DFT results

With r2SCAN, we obtain for tetragonal CN27Sc27 (No. 107) a cell volume per atom of 11 A^3/atom. With r2SCAN, we obtain for the (20-1) surface of Hf3TiN (C2/m) (remark: on (20−1), with the saddle 1.09 eV below the gas) a r2SCAN activation energy for H2O dissociation from the gas phase of 0.00 eV.